SCAN predicts that B₂InLa₂N₂Ni in No. 115 has an average volume per atom of 14 Å3/atom. DFT-HSE06 gives RuPt4 in I4/m an average volume per atom of 15 Å3/atom.